We ran r2SCAN on an O atom (neighbours Ga at 1.85 Å (which has 4 O), Zn at 1.90 Å (3 O), In at 2.15 Å (5 O); 2.75 Å from the defect) at an O vacancy holding one H (charge +1; as H on metal; the missing O was bonded to 1 In, 1 Ga and 1 Zn; nearest metals Ga at 1.9 Å, Zn at 1.9 Å, In at 2.2 Å, Ga at 3.5 Å and Ga at 3.5 Å) in amorphous InGaZnO4 (cooled at 3 K/ps) (remark: not checked against measurements; a learned potential made the glass; without the cell's charged background, about 0.2 eV higher per unit of positive charge; with the core hole its sign may differ) and found that its ΔEB(O 1s, initial state) with respect to the pristine-film O average is 0.33 eV and its O 1s binding energy shift in the initial-state approximation, relative to the same atom without the defect is 0.42 eV.
We ran r2SCAN on an O atom (bonded to 3 In and 1 Zn; 3.76 Å from the defect) (the higher in shift of 2 such) at interstitial H (charge -1; as a hydroxyl; nearest metals Zn at 2.3 Å, Zn at 2.4 Å, Ga at 2.7 Å, Zn at 2.9 Å and Ga at 3.0 Å) in amorphous multicomponent oxide with In, Ga and Zn cations in a mole ratio of 2:1:3 (remark: not checked against measurements; a learned potential made the glass; it may ionize in a larger cell; metals trap two of the electrons, and in HSE06 such forms are almost never as stable as charge +1; without the cell's charged background, about 0.2 eV higher per unit of positive charge; with the core hole its sign may differ) and found that its ΔEB(O 1s, initial state) with respect to the pristine-film O average is -0.34 eV and its O 1s binding energy shift in the initial-state approximation, relative to the same atom without the defect is -0.03 eV.
When an O atom (neighbours Ga at 1.93 Å (which has 4 O), In at 2.17 Å (5 O), In at 2.19 Å (5 O), In at 2.20 Å (5 O); 3.79 Å from the defect) at an O vacancy holding one H (charge +1; as H on metal; the missing O was bonded to 3 In; nearest metals In at 2.0 Å, In at 2.5 Å, In at 3.2 Å, In at 3.3 Å and Ga at 3.5 Å) in amorphous multicomponent oxide with In, Ga and Zn cations in a mole ratio of 3:2:1 is calculated with r2SCAN (remark: not checked against measurements; a learned potential made the glass; without the cell's charged background, about 0.2 eV higher per unit of positive charge; with the core hole its sign may differ), the ΔEB(O 1s, initial state) with respect to the pristine-film O average is 0.63 eV and the O 1s binding energy shift in the initial-state approximation, relative to the same atom without the defect is 0.36 eV.
When an O atom (bonded to 3 Ga; to 1 In and 3 Ga without the defect; 2.37 Å from the defect) at an O vacancy holding two H (charge +2; as one H on metal and a hydroxyl; the missing O was bonded to 3 Ga; nearest metals Ga at 2.0 Å, Ga at 2.1 Å, Ga at 2.3 Å, Ga at 2.8 Å and Ga at 3.1 Å) in indium gallium oxide (amorphous, 1 In per 2 Ga) is calculated with r2SCAN (remark: not checked against measurements; a learned potential made the glass; without the cell's charged background, about 0.2 eV higher per unit of positive charge; with the core hole its sign may differ), the ΔEB(O 1s, initial state) with respect to the pristine-film O average is -0.29 eV and the O 1s binding energy shift in the initial-state approximation, relative to the same atom without the defect is 0.05 eV.
We ran r2SCAN on an O atom (bonded to 1 In and 2 Ga; to 1 In, 2 Ga and 1 Zn without the defect; 2.56 Å from the defect) at an O vacancy holding one H (charge -1; as H on metal; the missing O was bonded to 2 In, 1 Ga and 1 Zn; nearest metals Zn at 1.9 Å, In at 2.3 Å, In at 2.3 Å, Ga at 2.5 Å and In at 3.4 Å) in amorphous multicomponent oxide with In, Ga and Zn cations in a mole ratio of 1:2:1 (remark: not checked against measurements; a learned potential made the glass; it may ionize in a larger cell; metals trap two of the electrons, and in HSE06 such forms are almost never as stable as charge +1; without the cell's charged background, about 0.2 eV higher per unit of positive charge; with the core hole its sign may differ) and found that its ΔEB(O 1s, initial state) with respect to the pristine-film O average is 0.55 eV and its O 1s binding energy shift in the initial-state approximation, relative to the same atom without the defect is -0.06 eV.
We ran r2SCAN on an O atom (bonded to 3 Ga; 2.83 Å from the defect) at an O vacancy holding one H (charge -1; as H on metal; the missing O was bonded to 3 Ga; nearest metals Ga at 1.4 Å, Ga at 1.7 Å, Ga at 2.1 Å, Ga at 3.1 Å and Ga at 3.5 Å) in amorphous Ga2O3 (remark: not checked against measurements; a learned potential made the glass; metals trap two of the electrons; without the cell's charged background, about 0.2 eV higher per unit of positive charge; with the core hole its sign may differ) and found that its ΔEB(O 1s, initial state) with respect to the pristine-film O average is -0.09 eV and its O 1s binding energy shift in the initial-state approximation, relative to the same atom without the defect is -0.47 eV.
When an O atom (bonded to 1 In and 2 Zn; 2.88 Å from the defect) at an O vacancy (charge +2; the missing O was bonded to 2 In and 2 Zn; nearest metals Zn at 2.4 Å, In at 2.5 Å, Zn at 2.7 Å, In at 2.8 Å and Zn at 2.9 Å) in indium zinc oxide (amorphous, 1 In per 1 Zn) is calculated with r2SCAN (remark: not checked against measurements; a learned potential made the glass; without the cell's charged background, about 0.2 eV higher per unit of positive charge; with the core hole its sign may differ), the ΔEB(O 1s, initial state) with respect to the pristine-film O average is 0.01 eV and the O 1s binding energy shift in the initial-state approximation, relative to the same atom without the defect is 0.05 eV.
We ran r2SCAN on an O atom (bonded to 1 In and 2 Ga; 3.76 Å from the defect) at interstitial H (charge +1; as a hydroxyl; nearest metals Ga at 2.4 Å, Zn at 2.6 Å, Ga at 2.7 Å, Ga at 2.9 Å and Zn at 3.0 Å) in amorphous In-Ga-Zn oxide (In:Ga:Zn = 1:3:2) (remark: not checked against measurements; a learned potential made the glass; without the cell's charged background, about 0.2 eV higher per unit of positive charge; with the core hole its sign may differ) and found that its ΔEB(O 1s, initial state) with respect to the pristine-film O average is 0.10 eV and its O 1s binding energy shift in the initial-state approximation, relative to the same atom without the defect is 0.05 eV.
We ran r2SCAN on an O atom (bonded to 3 In; 3.26 Å from the defect) at interstitial H (charge -1; as a hydroxyl; nearest metals In at 2.5 Å, In at 2.6 Å, In at 2.8 Å, In at 3.0 Å and In at 3.3 Å) in indium gallium oxide (amorphous, 3 In per 1 Ga) (remark: not checked against measurements; a learned potential made the glass; it may ionize in a larger cell; metals trap two of the electrons, and in HSE06 such forms are almost never as stable as charge +1; without the cell's charged background, about 0.2 eV higher per unit of positive charge; with the core hole its sign may differ) and found that its ΔEB(O 1s, initial state) with respect to the pristine-film O average is -0.16 eV and its O 1s binding energy shift in the initial-state approximation, relative to the same atom without the defect is 0.33 eV.
When an O atom (bonded to 2 Ga and 1 Zn; 3.04 Å from the defect) at an O vacancy holding one H (charge -1; as H on metal; the missing O was bonded to 2 Ga and 1 Zn; nearest metals Ga at 1.4 Å, Ga at 2.0 Å, Zn at 2.0 Å, Ga at 3.3 Å and Ga at 3.5 Å) in amorphous Ga-Zn oxide (Ga:Zn = 1:1) is calculated with r2SCAN (remark: not checked against measurements; a learned potential made the glass; metals trap two of the electrons; includes a lasting rearrangement of the glass; without the cell's charged background, about 0.2 eV higher per unit of positive charge; with the core hole its sign may differ), the ΔEB(O 1s, initial state) with respect to the pristine-film O average is -0.58 eV and the O 1s binding energy shift in the initial-state approximation, relative to the same atom without the defect is -0.05 eV.
When an O atom (bonded to 4 In; 3.03 Å from the defect) at an O vacancy holding one H (charge +1; as H on metal; the missing O was bonded to 2 In and 1 Zn; nearest metals Zn at 1.9 Å, In at 2.2 Å, In at 2.5 Å, Zn at 3.2 Å and In at 3.2 Å) in indium zinc oxide (amorphous, 5 In per 1 Zn) is calculated with r2SCAN (remark: not checked against measurements; a learned potential made the glass; without the cell's charged background, about 0.2 eV higher per unit of positive charge; with the core hole its sign may differ), the ΔEB(O 1s, initial state) with respect to the pristine-film O average is 0.63 eV and the O 1s binding energy shift in the initial-state approximation, relative to the same atom without the defect is 0.07 eV.
When an O atom (bonded to 2 In and 2 Ga; 3.38 Å from the defect) at an O vacancy holding one H (charge -1; as H on metal; the missing O was bonded to 4 In; nearest metals In at 2.0 Å, In at 2.2 Å, In at 2.4 Å, In at 2.6 Å and Ga at 3.4 Å) in indium gallium oxide (amorphous, 2 In per 1 Ga) is calculated with r2SCAN (remark: not checked against measurements; a learned potential made the glass; it may ionize in a larger cell; metals trap two of the electrons, and in HSE06 such forms are almost never as stable as charge +1; includes a lasting rearrangement of the glass; without the cell's charged background, about 0.2 eV higher per unit of positive charge; with the core hole its sign may differ), the ΔEB(O 1s, initial state) with respect to the pristine-film O average is 0.20 eV and the O 1s binding energy shift in the initial-state approximation, relative to the same atom without the defect is 0.15 eV.
When an O atom (bonded to 4 In; 3.51 Å from the defect) at an O vacancy holding two H (charge +2; as one H on metal and a hydroxyl; the missing O was bonded to 2 In and 1 Ga; nearest metals Ga at 1.8 Å, In at 2.3 Å, In at 2.4 Å, Zn at 3.4 Å and Zn at 3.7 Å) in amorphous multicomponent oxide with In, Ga and Zn cations in a mole ratio of 5:1:6 is calculated with r2SCAN (remark: not checked against measurements; a learned potential made the glass; without the cell's charged background, about 0.2 eV higher per unit of positive charge; with the core hole its sign may differ), the ΔEB(O 1s, initial state) with respect to the pristine-film O average is 0.14 eV and the O 1s binding energy shift in the initial-state approximation, relative to the same atom without the defect is -0.06 eV.
We ran r2SCAN on an O atom (bonded to 1 In and 2 Ga; to 2 In and 2 Ga without the defect; 1.73 Å from the defect) at interstitial H (charge +1; as a hydroxyl; nearest metals In at 2.4 Å, In at 2.6 Å, In at 2.7 Å, Ga at 2.8 Å and Ga at 2.8 Å) in amorphous multicomponent oxide with In, Ga and Zn cations in a mole ratio of 4:1:1 (remark: not checked against measurements; a learned potential made the glass; includes a lasting rearrangement of the glass; without the cell's charged background, about 0.2 eV higher per unit of positive charge; with the core hole its sign may differ) and found that its ΔEB(O 1s, initial state) with respect to the pristine-film O average is 0.35 eV and its O 1s binding energy shift in the initial-state approximation, relative to the same atom without the defect is -0.22 eV.
We ran r2SCAN on an O atom (bonded to 2 In and 1 Zn; to 3 In and 1 Zn without the defect; 3.62 Å from the defect) at an O vacancy (charge 0; the missing O was bonded to 2 In and 2 Ga; nearest metals In at 1.9 Å, Ga at 2.1 Å, Ga at 2.2 Å, In at 2.4 Å and Zn at 2.9 Å) in amorphous multicomponent oxide with In, Ga and Zn cations in a mole ratio of 2:1:2 (remark: not checked against measurements; a learned potential made the glass; it may ionize in a larger cell; with the core hole its sign may differ) and found that its ΔEB(O 1s, initial state) with respect to the pristine-film O average is -0.50 eV and its O 1s binding energy shift in the initial-state approximation, relative to the same atom without the defect is -0.05 eV.
When an O atom (bonded to 2 Ga and 1 Zn; 3.84 Å from the defect) at interstitial H (charge +1; as a hydroxyl; nearest metals Zn at 2.3 Å, Zn at 2.4 Å, Zn at 2.8 Å, Zn at 2.9 Å and In at 2.9 Å) in amorphous multicomponent oxide with In, Ga and Zn cations in a mole ratio of 1:3:6 is calculated with r2SCAN (remark: not checked against measurements; a learned potential made the glass; without the cell's charged background, about 0.2 eV higher per unit of positive charge; with the core hole its sign may differ), the ΔEB(O 1s, initial state) with respect to the pristine-film O average is 0.45 eV and the O 1s binding energy shift in the initial-state approximation, relative to the same atom without the defect is 0.14 eV.
We ran r2SCAN on an O atom (bonded to 4 Zn; 2.83 Å from the defect) at an O vacancy holding one H (charge -1; as H on metal; the missing O was bonded to 1 Ga and 3 Zn; nearest metals Zn at 1.3 Å, Ga at 1.7 Å, Zn at 2.0 Å, Zn at 2.1 Å and Zn at 3.2 Å) in gallium zinc oxide (amorphous, 1 Ga per 2 Zn) (remark: not checked against measurements; a learned potential made the glass; it may ionize in a larger cell; metals trap two of the electrons, and in HSE06 such forms are almost never as stable as charge +1; without the cell's charged background, about 0.2 eV higher per unit of positive charge; with the core hole its sign may differ) and found that its ΔEB(O 1s, initial state) with respect to the pristine-film O average is -0.31 eV and its O 1s binding energy shift in the initial-state approximation, relative to the same atom without the defect is -0.24 eV.
When an O atom (bonded to 2 In and 2 Zn; 2.81 Å from the defect) at an O vacancy with one H 3.9 Å away (charge -1; as H on metal; the missing O was bonded to 1 In and 3 Zn; the metals nearest to the vacant site are In at 1.7 Å, Zn at 1.8 Å, In at 2.4 Å, In at 2.5 Å and Zn at 3.2 Å) in indium zinc oxide (amorphous, 1 In per 2 Zn) is calculated with r2SCAN (remark: not checked against measurements; a learned potential made the glass; it may ionize in a larger cell; metals trap two of the electrons, and in HSE06 such forms are almost never as stable as charge +1; includes a lasting rearrangement of the glass; without the cell's charged background, about 0.2 eV higher per unit of positive charge; with the core hole its sign may differ), the ΔEB(O 1s, initial state) with respect to the pristine-film O average is 0.11 eV and the O 1s binding energy shift in the initial-state approximation, relative to the same atom without the defect is 0.06 eV.
When an O atom (bonded to 2 In and 2 Zn; 3.09 Å from the defect) at interstitial H (charge -1; as a hydroxyl; nearest metals In at 2.3 Å, Zn at 2.5 Å, In at 2.5 Å, In at 2.7 Å and Zn at 3.0 Å) in amorphous multicomponent oxide with In, Ga and Zn cations in a mole ratio of 5:1:3 is calculated with r2SCAN (remark: not checked against measurements; a learned potential made the glass; metals trap two of the electrons, and in HSE06 such forms are almost never as stable as charge +1; includes a lasting rearrangement of the glass; without the cell's charged background, about 0.2 eV higher per unit of positive charge; with the core hole its sign may differ), the ΔEB(O 1s, initial state) with respect to the pristine-film O average is 0.14 eV and the O 1s binding energy shift in the initial-state approximation, relative to the same atom without the defect is -0.10 eV.
We ran r2SCAN on an O atom (bonded to 3 Ga and 1 Zn; 2.50 Å from the defect) at an O vacancy holding one H (charge -1; as H on metal; the missing O was bonded to 2 Ga; nearest metals Ga at 1.9 Å, Ga at 2.3 Å, Zn at 2.6 Å, Ga at 2.9 Å and Zn at 3.0 Å) in amorphous multicomponent oxide with In, Ga and Zn cations in a mole ratio of 1:4:1 (remark: not checked against measurements; a learned potential made the glass; metals trap two of the electrons, and in HSE06 such forms are almost never as stable as charge +1; without the cell's charged background, about 0.2 eV higher per unit of positive charge; with the core hole its sign may differ) and found that its ΔEB(O 1s, initial state) with respect to the pristine-film O average is -0.68 eV and its O 1s binding energy shift in the initial-state approximation, relative to the same atom without the defect is -0.05 eV.
When an O atom (bonded to 3 In and 1 Zn; 2.85 Å from the defect) at an O vacancy holding one H (charge +1; as H on metal; the missing O was bonded to 3 In and 1 Zn; nearest metals In at 2.0 Å, Zn at 2.2 Å, In at 2.2 Å, In at 2.7 Å and Zn at 3.3 Å) in indium zinc oxide (amorphous, 2 In per 1 Zn) is calculated with r2SCAN (remark: not checked against measurements; a learned potential made the glass; without the cell's charged background, about 0.2 eV higher per unit of positive charge; with the core hole its sign may differ), the ΔEB(O 1s, initial state) with respect to the pristine-film O average is 0.22 eV and the O 1s binding energy shift in the initial-state approximation, relative to the same atom without the defect is -0.04 eV.
When an O atom (bonded to 2 In and 1 Ga; 3.62 Å from the defect) at interstitial H (charge -1; as a hydroxyl; nearest metals Zn at 2.3 Å, Zn at 2.4 Å, Ga at 2.5 Å, Ga at 2.6 Å and Zn at 2.7 Å) in amorphous multicomponent oxide with In, Ga and Zn cations in a mole ratio of 2:3:1 is calculated with r2SCAN (remark: not checked against measurements; a learned potential made the glass; metals trap two of the electrons, and in HSE06 such forms are almost never as stable as charge +1; without the cell's charged background, about 0.2 eV higher per unit of positive charge; with the core hole its sign may differ), the ΔEB(O 1s, initial state) with respect to the pristine-film O average is -0.21 eV and the O 1s binding energy shift in the initial-state approximation, relative to the same atom without the defect is -0.03 eV.
We ran r2SCAN on an O atom (bonded to 1 In and 2 Ga; 2.07 Å from the defect) at an O vacancy (charge +2; the missing O was bonded to 4 Ga; nearest metals Ga at 2.1 Å, Ga at 2.3 Å, Ga at 2.4 Å, Ga at 2.7 Å and Ga at 3.1 Å) in indium gallium oxide (amorphous, 1 In per 5 Ga) (remark: not checked against measurements; a learned potential made the glass; includes a lasting rearrangement of the glass; without the cell's charged background, about 0.2 eV higher per unit of positive charge; with the core hole its sign may differ) and found that its ΔEB(O 1s, initial state) with respect to the pristine-film O average is 0.45 eV and its O 1s binding energy shift in the initial-state approximation, relative to the same atom without the defect is 0.74 eV.
We ran r2SCAN on an O atom (bonded to 2 Ga and 1 Zn; 3.11 Å from the defect) at an O vacancy (charge 0; the missing O was bonded to 3 Ga; nearest metals Ga at 1.4 Å, Ga at 2.2 Å, Ga at 2.8 Å, Zn at 3.3 Å and Ga at 3.3 Å) in gallium zinc oxide (amorphous, 2 Ga per 1 Zn) (remark: not checked against measurements; a learned potential made the glass; with the core hole its sign may differ) and found that its ΔEB(O 1s, initial state) with respect to the pristine-film O average is -0.31 eV and its O 1s binding energy shift in the initial-state approximation, relative to the same atom without the defect is -0.02 eV.
When an O atom (neighbours Zn at 2.01 Å (which has 4 O), Zn at 2.02 Å (4 O), In at 2.17 Å (5 O), In at 2.36 Å (5 O); 2.58 Å from the defect) at an O vacancy (charge +2; the missing O was bonded to 2 In and 2 Zn; nearest metals In at 2.4 Å, In at 2.5 Å, Zn at 2.5 Å, Zn at 2.9 Å and Zn at 2.9 Å) in indium zinc oxide (amorphous, 1 In per 3 Zn) is calculated with r2SCAN (remark: not checked against measurements; a learned potential made the glass; without the cell's charged background, about 0.2 eV higher per unit of positive charge; with the core hole its sign may differ), the ΔEB(O 1s, initial state) with respect to the pristine-film O average is 0.74 eV and the O 1s binding energy shift in the initial-state approximation, relative to the same atom without the defect is 0.51 eV.
We ran r2SCAN on an O atom (bonded to 3 In and 1 Zn; 2.74 Å from the defect) at an O vacancy (charge 0; the missing O was bonded to 2 In, 1 Ga and 1 Zn; nearest metals Ga at 1.4 Å, In at 2.0 Å, In at 2.2 Å, Zn at 2.6 Å and Ga at 3.2 Å) in amorphous multicomponent oxide with In, Ga and Zn cations in a mole ratio of 3:1:1 (remark: not checked against measurements; a learned potential made the glass; it may ionize in a larger cell; with the core hole its sign may differ) and found that its ΔEB(O 1s, initial state) with respect to the pristine-film O average is 0.62 eV and its O 1s binding energy shift in the initial-state approximation, relative to the same atom without the defect is 0.10 eV.
When an O atom (of a hydroxyl; neighbours Ga at 1.91 Å (which has 5 O), Ga at 1.99 Å (5 O); H at 0.989 Å; 0.99 Å from the defect) at interstitial H (charge -1; as a hydroxyl; nearest metals In at 2.4 Å, Ga at 2.4 Å, Ga at 2.5 Å, Ga at 2.8 Å and Ga at 3.1 Å) in indium gallium oxide (amorphous, 1 In per 1 Ga) is calculated with r2SCAN (remark: not checked against measurements; a learned potential made the glass; it may ionize in a larger cell; metals trap two of the electrons, and in HSE06 such forms are almost never as stable as charge +1; without the cell's charged background, about 0.2 eV higher per unit of positive charge; with the core hole its sign may differ), the ΔEB(O 1s, initial state) with respect to the pristine-film O average is 0.80 eV and the O 1s binding energy shift in the initial-state approximation, relative to the same atom without the defect is 0.65 eV.
When an O atom (bonded to 1 Ga and 3 Zn; 2.59 Å from the defect) at an O vacancy (charge +2; the missing O was bonded to 1 Ga and 2 Zn; nearest metals Zn at 2.0 Å, Zn at 2.7 Å, Ga at 2.7 Å, Zn at 2.8 Å and Zn at 3.0 Å) in gallium zinc oxide (amorphous, 1 Ga per 5 Zn) is calculated with r2SCAN (remark: not checked against measurements; a learned potential made the glass; includes a lasting rearrangement of the glass; without the cell's charged background, about 0.2 eV higher per unit of positive charge; with the core hole its sign may differ), the ΔEB(O 1s, initial state) with respect to the pristine-film O average is 0.30 eV and the O 1s binding energy shift in the initial-state approximation, relative to the same atom without the defect is 0.37 eV.
We ran r2SCAN on an O atom (bonded to 1 In and 2 Zn; 3.70 Å from the defect) at interstitial H (charge +1; as a hydroxyl; nearest metals Zn at 2.3 Å, Zn at 2.4 Å, Zn at 2.5 Å, Zn at 2.5 Å and Zn at 2.8 Å) in indium zinc oxide (amorphous, 1 In per 5 Zn) (remark: not checked against measurements; a learned potential made the glass; without the cell's charged background, about 0.2 eV higher per unit of positive charge; with the core hole its sign may differ) and found that its ΔEB(O 1s, initial state) with respect to the pristine-film O average is -0.48 eV and its O 1s binding energy shift in the initial-state approximation, relative to the same atom without the defect is -0.11 eV.